DFT results

the gas-phase ligand exchange Ni(CH2CHCH2)Cp + GeH4 → NiHCp + GeH3CH2CHCH2 by PBE0-D3(BJ)//ωB97X-D3(BJ) (remark: not checked against measurements) => activation enthalpy at 298 K (from separated reactants, triplet path) 110.1 kJ/mol
gas-phase proton-transfer reaction Zr(OH)F3 + H2O → Zr(OH)2F2 + HF by PBE0-D3(BJ)//ωB97X-D3(BJ) (remark: the same calculation in ωB97M-V missed its lab check on activation energies; the saddle lies below the separated products) => activation enthalpy at 298 K (from separated reactants, singlet path) 7.8 kJ/mol
gas-phase abstraction Rh(MeCp)(chd) + Cl → Rh(cyclo[CH2CHCHCHCHCH])(MeCp) + HCl, chd: 1,3-cyclohexadiene by PW6B95-D3(BJ)//ωB97X-D3(BJ) (remark: the same calculation in ωB97M-V missed its lab check on activation energies) => activation enthalpy at 298 K (from separated reactants, doublet path) -85.3 kJ/mol
gas-phase ligand exchange Ti(N(CH3)2)2Cl2 + SiH3N(CH3)2 → Ti(N(CH3)2)3Cl + SiH3Cl by PW6B95-D3(BJ)//ωB97X-D3(BJ) (remark: not checked against measurements) => activation enthalpy at 298 K (from separated reactants, singlet path) 47.5 kJ/mol
protolysis reaction NbBr5(g) + (CH3)3CNH2(g) → Nb((CH3)3CNH)Br4(g) + HBr(g) by ωB97M-V//ωB97X-D3(BJ) (remark: this method missed its lab check on activation energies) => activation enthalpy at 298 K (from separated reactants, singlet path) 32.7 kJ/mol
the gas-phase protolysis GaClF2 + HCl → GaCl2F + HF by PW6B95-D3(BJ)//ωB97X-D3(BJ) (remark: the same calculation in ωB97M-V missed its lab check on activation energies) => activation enthalpy at 298 K (from separated reactants, singlet path) -29.2 kJ/mol
the gas-phase oxidative addition Rh(C2H4)(acac) + H2S → RhH(C2H4)(acac)(SH), acac: acetylacetonate by PBE0-D3(BJ)//ωB97X-D3(BJ) (remark: the same calculation in ωB97M-V missed its lab check on activation energies) => activation enthalpy at 298 K (from separated reactants, singlet path) -108.8 kJ/mol
formation of Ru(OH)BrF4 from RuOF4 and HBr via gas-phase addition by PBE0-D3(BJ)//ωB97X-D3(BJ) (remark: not checked against measurements; spin-contaminated; a far lower saddle may exist) => activation enthalpy at 298 K (from separated reactants, singlet path) 112.5 kJ/mol